First-principles data

DFT (r2SCAN) run on NaLiPb2Cl6 (R3, No. 146) (remark: without LO-TO splitting) finished: maximum zone-center phonon frequency (no LO-TO splitting) = 235 cm^-1
PET-OMat-S (machine-learned potential) run on Rh3Ni3Ru2Al8 (P4mm, No. 99) (remark: without LO-TO splitting) finished: maximum zone-center phonon frequency (no LO-TO splitting) = 393 cm^-1